{"formula": "bare copper(111)", "case": "tetrakis(dimethylamido)hafnium adsorbed on a full inhibitor layer of pivalic acid (bound by tBuCOOH → C5H9O2* + ½ H2; 3.4 per nm²), less one molecule per cell,, supercell area 1.48 nm², p_gas = 10 Pa", "xc": "transition-state theory on rev-vdW-DF2//r2SCAN+rVV10", "remark": "not checked against measurements; the inhibitors move aside, over an unknown barrier; with estimated vibrations", "log10 of the equilibrium fractional coverage by the intact molecule, ignoring reactions (250 °C)": -10.4}